First-principles data

orthorhombic NiCoAs [Pnma] / r²SCAN / ΔE_f: -0.1 eV per atom
tetragonal ZnBeGe2As4(100) [I-4], 13.8 Å film / HISS / computed band gap E_g: 1.6 eV
orthorhombic Al2ZnPt5 [Cmmm], Al_Zn× center, 32-atom cell, from the pure elements / MS-PBEl (remark: doubtful: it includes the strain energy of another functional's geometry) / E_form: -1.3 eV
orthorhombic InMgBr3(010) [Pnma], 7.8 Å film / AM05 / computed band gap E_g: 3.4 eV
monoclinic NaO2Cl(100) [C2/c], 8.7 Å film / LDA / computed band gap E_g: 2.7 eV
monoclinic Zn2Cd2TeS3 [Cm] / PET-MAD-S 1.6+D3(BJ) (machine-learned potential) / shear modulus (VRH average): 20.07 GPa / isotropic Young's modulus in the Voigt–Reuss–Hill (VRH) scheme: 54.10 GPa / maximum phonon frequency at Γ (simulation cell): 323.5 1/cm / E_mix (ref. CdZnTe2 and CdZnS2, both P3m1): 42.16 meV per atom / Poisson's ratio ν_H in the Hill approximation: 0.347 / longitudinal acoustic velocity (polycrystalline average): 4.150 km/s
tetragonal Ti5Te4(110) [I4/m], 14.3 Å film / r2SCAN+SOC / DOS near E_F (about ±0.2 eV): 0.742 states/eV per atom
monoclinic AlIn2(001) [C2/c], 8.9 Å film / HSE06 / computed band gap E_g: 0.0 eV
UCoP2 [P4/nmm] / r²SCAN (remark: doubtful) / mean atomic volume: 16 Å3/atom
monoclinic Al2In2N3As [Pm], V_Al× center (site 3 of 4), 32-atom cell / r2SCAN+D3(BJ)-ATM (remark: doubtful) / DOS near E_F (about ±0.4 eV): 0.177 states/eV per atom
triclinic CrInBF6 [P1], Cu_Cr center, 1 in 4 / optB86b-vdW+U / total spin magnetic moment of the cell: 13 μB / largest atomic spin magnetic moment: 3.818 μB
monoclinic RhIrW(010) [P21/m], 6.5 Å film / PBEsol / computed band gap E_g: 0.0 eV
orthorhombic SnMgO2 [Fmm2], Na_Mg center (site 1 of 2), 8.33% Na / r2SCAN+D3(BJ) / a-axis lattice constant: 5.416 Å / unit-cell parameter b: 16.19 Å / c-axis lattice parameter: 9.221 Å / average nearest-neighbor distance at the 4-coordinate dopant site: 2.231 Å / volumetric strain based on volume per atom: 1.092 %
cubic IrAsTe(001) [P213], 9.2 Å film / r2SCAN+rVV10 / E_vac − E_CBM: 4.7 eV
trigonal TaZrS2Te2 [P3m1], Nb_Ta center, 1 in 4 / r2SCAN+D3(BJ) / substitutional energy: -0.2 eV
AlB2-type ZrB2 [P6/mmm], (10-11) surface, 8.6 Å film / HSE06 / vacuum work function: 4.2 eV; vs lab value: ZrB2 (P6/mmm): work function 3.7 eV (probably effective work function, thermionic emission)